{"compound": "Br2/RuAl(110), clean surface", "system": "coverage 1.00 per nm², reacted: split into 2 × Br (on Ru), 1 Br-Br bond opened", "method": "r²SCAN+rVV10", "shortest bond from adsorbate Br to surface Ru [Å]": 2.54}
{"compound": "CrO(NH2)2⁻ formation by electron attachment to gas-phase CrO2(NH2)2 with loss of a neutral oxygen atom", "method": "B2GP-PLYP-D3(BJ)//ωB97X-D3(BJ)", "remark": "not checked against measurements; the double hybrid and the other functionals disagree; a structure keeps a stray imaginary mode", "thermochemical threshold energy at 0 K [eV]": 5.29}